Simulation summary

CdAsP in I212121 by PBEsol → enthalpy of formation 0.0 eV atom⁻¹
Gd3ZrO in P-4m2, -1.5% uniaxial strain along [001] by MACE-MPA-0 (machine-learned potential) → average volume per atom 23 A^3/atom
gamma-N3Nb4 by PBEsol → softest optical mode frequency at q = 0 (negative if unstable) 103.8 cm^-1
A15 triniobium tin in Pm-3n, uniaxially strained by +0.8% along [001] by r2SCAN-L → calculated bandgap 0.0 eV [measured: unstrained Nb3Sn (A15, Pm-3n): band gap = 0 eV (a metal, no gap)]
ordered Sn0.125Si0.875 in R3, +1.5% biaxial strain parallel to (0001) by LDA → E_strained − E_unstrained 3.967 meV/atom, average of the two in-plane principal stresses (tension taken as positive) 2.283 GPa
P2YZr in R-3m by PBEsol (remark: without LO-TO splitting) → highest Γ-point phonon frequency 345 cm^-1
Ag3Cs3P2 in R-3m by SCAN0 → calculated bandgap 3.0 eV
ordered Cd0.25Hg0.25Zn0.5S in P-42m by GW (G0W0@PBEsol) → calculated bandgap 1.7 eV
InPd3 in Pm-3m, uniaxially strained by -0.8% along [110] by HSE06 → calculated bandgap 0.0 eV
As3HfY2 in P-3m1 by PET-OMAD-S (machine-learned potential) → elastic stiffness coefficient c44 83.50 GPa, Poisson's ratio νH in the Hill approximation 0.252, longitudinal wave speed cL in a polycrystal 4.846 km s⁻¹, isotropic aggregate VS 2.792 km s⁻¹, θD^el 329.8 K
ordered MgSn0.75Ge0.25Sb2 in P1 by r2SCAN → calculated minimum direct band gap 0.739 eV
ordered Hg0.8Zn0.2Se in R3m by r2SCAN (remark: without LO-TO splitting) → highest Γ-point phonon frequency 215 cm^-1